Task: estimate the r2SCAN+rVV10//rev-vdW-DF2 result for SiClF$_3$ adsorbed on CoSi$_2$(110) exposing both Co and Si atoms (remark: the same calculation in rev-vdW-DF2 missed its lab check on binding energies).
Answer: harmonic Gibbs free energy of adsorption at 10 Pa and 200 °C 0.78 eV, harmonic Gibbs free energy of adsorption at 10 Pa and 300 °C 1.01 eV and harmonic Gibbs free energy of adsorption at 10 Pa and 400 °C 1.23 eV

Task: estimate the r2SCAN+rVV10//rev-vdW-DF2 result for RuO2 adsorbed on Al/Ru-terminated RuAl(110) (remark: the same calculation in rev-vdW-DF2 missed its lab check on binding energies; the slab's lower magnetic state isn't used).
Answer: harmonic Gibbs free energy of adsorption at 10 Pa and 200 °C -4.34 eV, harmonic Gibbs free energy of adsorption at 10 Pa and 300 °C -4.05 eV and harmonic Gibbs free energy of adsorption at 10 Pa and 400 °C -3.77 eV

Q: What does r2SCAN+rVV10//rev-vdW-DF2 give for PtF$_3$ adsorbed on the Pt(111) surface (remark: the same calculation in rev-vdW-DF2 missed its lab check on binding energies)?
A: The harmonic Gibbs free energy of adsorption at 10 Pa and 200 °C is -2.58 eV, the harmonic Gibbs free energy of adsorption at 10 Pa and 300 °C is -2.29 eV and the harmonic Gibbs free energy of adsorption at 10 Pa and 400 °C is -2.01 eV.

Q: What does RPBE//rev-vdW-DF2 give for Al(CH$_3$)I$_2$ adsorbed on the Al/Cu-terminated (101) surface of θ-CuAl$_2$ (remark: the same calculation in rev-vdW-DF2 missed its lab check on binding energies; some starts fell apart, so it may be short-lived)?
A: The harmonic Gibbs free energy of adsorption at 10 Pa and 200 °C is 0.63 eV, the harmonic Gibbs free energy of adsorption at 10 Pa and 300 °C is 0.90 eV and the harmonic Gibbs free energy of adsorption at 10 Pa and 400 °C is 1.17 eV.

Q: What does RPBE//rev-vdW-DF2 give for Ni(Me-amd)2 adsorbed on Al-terminated Ni2Al3(10-11) (Me-amd: N,N'-dimethylacetamidinate) (remark: the same calculation in rev-vdW-DF2 missed its lab check on binding energies; some starts fell apart, so it may be short-lived)?
A: The harmonic Gibbs free energy of adsorption at 10 Pa and 200 °C is -1.44 eV, the harmonic Gibbs free energy of adsorption at 10 Pa and 300 °C is -1.08 eV and the harmonic Gibbs free energy of adsorption at 10 Pa and 400 °C is -0.73 eV.

Task: estimate the RPBE//rev-vdW-DF2 result for CH$_3$CCH adsorbed on the Ir(100) surface (remark: the same calculation in rev-vdW-DF2 missed its lab check on binding energies).
Answer: harmonic Gibbs free energy of adsorption at 10 Pa and 200 °C -1.40 eV, harmonic Gibbs free energy of adsorption at 10 Pa and 300 °C -1.13 eV and harmonic Gibbs free energy of adsorption at 10 Pa and 400 °C -0.86 eV

Task: estimate the r2SCAN+rVV10//rev-vdW-DF2 result for AlH2(CH3) adsorbed on Al-terminated D023-ZrAl3(110) (remark: the same calculation in rev-vdW-DF2 missed its lab check on binding energies).
Answer: harmonic Gibbs free energy of adsorption at 10 Pa and 200 °C -1.13 eV, harmonic Gibbs free energy of adsorption at 10 Pa and 300 °C -0.86 eV and harmonic Gibbs free energy of adsorption at 10 Pa and 400 °C -0.60 eV

Q: What does optB88-vdW//rev-vdW-DF2 give for cyclo[CH2CH2CH2CHCH] adsorbed on Hf/N-terminated HfN(100) (remark: the same calculation in rev-vdW-DF2 missed its lab check on binding energies)?
A: The harmonic Gibbs free energy of adsorption at 10 Pa and 200 °C is -0.04 eV, the harmonic Gibbs free energy of adsorption at 10 Pa and 300 °C is 0.23 eV and the harmonic Gibbs free energy of adsorption at 10 Pa and 400 °C is 0.51 eV.